Simulation summary

BiRbGeS4 (P21/c) by DFT (PBEsol) => lattice constant a 6.560 Å, cell parameter along the b axis 6.737 Å, cell parameter along the c axis 17.858 Å, ∠(a, c) 107.80 °
C14 Al2Hf (P63/mmc) by r2SCAN, corrected for spin-orbit coupling => formation energy from the elements -0.5 eV per atom
KVO3 (Pbcm) by RPBE => formation energy from the elements -2.3 eV per atom; vs expt.: formation enthalpy -1170 kJ/mol (orthorhombic)
In5RhCe (P4/mmm) by HSE06+D3 => cell volume per atom 22 Å3/atom